First-principles data

r2SCAN + SOC run on Ag₂Cl₆LaLi (R3, rhombohedral) finished: energy separation of the spin-split valence bands = 10 meV, spin-splitting parameter α of the valence band = 0.12 eV Å, conduction-band spin splitting = 0.00 meV